Simulation summary

Task: estimate the RPA, on RPBE's structures result for the hexagonal BiPd₂Te₂ (0001) surface (P6₃/mmc).
Answer: H adsorption energy (RPA) 0.63 eV

Q: What does RPA, on RPBE's structures give for the (112) surface of Pd3Cu3Ga2 (P-4m2) (sites: 1)?
A: The H adsorption energy (RPA) is -0.37 eV.

Q: What does RPA, on RPBE's structures give for the (010) surface of ZrCoZn (Cmcm) (sites: 1)?
A: The H adsorption energy (RPA) is -0.64 eV.

Task: estimate the RPA, on RPBE's structures result for the cubic TmPd₆Bi (111) surface (Fm3̄m) (sites: 2).
Answer: H adsorption energy (RPA) -0.57 eV, RPA adsorption energy of CO -1.11 eV and ΔE_H* − ΔE_CO* at the RPA level 0.54 eV